Simulation summary

PBEsol on HSE06 geometries run on wurtzite GaN (space group P6_3mc), indium–vacancy complex (InGa–VGa), charge -1, spin 1, about Cs symmetry, nucleus: Ga with 4 N at 1.92 to 1.96 Å, 1.92 Å from the atom with the most spin, mean of 2 alike finished: e²qQ/h for ⁶⁹Ga = 12.7 MHz, atomic spin population (Voronoi partitioning) = -0.002 electrons
r2SCAN on HSE06 geometries run on β-Ga2O3 (space group C2/m), potassium atom occupying a gallium lattice site (KGa), charge -1, spin 1/2, on the Ga site with 6 O at a mean 2.00 Å, about C1 symmetry, nucleus: Ga with 6 O at 1.93 to 2.08 Å, 3.26 Å from the atom with the most spin (remark: this charge is never the stable one) finished: e²qQ/h for ⁶⁹Ga = 9.65 MHz, atomic spin population (Voronoi partitioning) = -0.002 electrons